First-principles data

Crystal & Space group & Theory & Root-mean-square displacement of Mg along one axis at 298 K by HSE06 [Å] & Mean frequency of Mg's vibrations by HSE06 [cm⁻¹] \\
\hline
Mg4W2O9 & C2/c & harmonic phonons in HSE06 (with PBEsol+U's Born charges) & 0.075 & 316 \\